CuPt4Ta3 (No. 47); r2SCAN+SOC; formation energy -0.52 eV/atom
LuGeTe (No. 129); DFT-LDA; formation energy -0.90 eV/atom
Cu3Ni2Zr (No. 191), at the lattice parameters of ZrNi2Zn3; r2SCAN+rVV10; DOS within ~0.2 eV of E_F 0.572 states/eV per atom; maximum spin magnetic moment on a single atom 0.000 μ_B
TiZrHf2S4Se4 (No. 12); DFT-LDA; formation energy -1.45 eV/atom
RuNbZrC (No. 186); r2SCAN meta-GGA; mean atomic volume 14.6 Å3/atom
BiCdInBr6 (No. 149); r2SCAN meta-GGA; mean atomic volume 36.4 Å3/atom
CaGa2S3Se (P1); HSE06 hybrid DFT; formation energy -1.19 eV/atom
Sc2AsSe (R-3m), on the lattice of Sc2AsS; DFT-LDA; DOS within ~0.2 eV of E_F 0.368 states/eV per atom; mean magnitude of the group velocity on the Fermi surface 6.426 10⁵ m/s